Compound, Space group, System, Method, Result
ordered Mg0.4Zn0.6S, Cm, "neutral Zn vacancy (site 2 of 3), cell size N_atoms = 30", PBEsol, mean outward shift of the defect site's first shell of neighbours -0.022 Å; largest shift of a host atom 0.082 Å
B2 ScRu, Pm-3m, "Sc-site Nb, substituted fraction x = 1/16", PBEsol, lattice constant a 3.166 Å; mean distance from the doped site to its 8 nearest neighbours 2.678 Å; change in volume per atom -0.237 %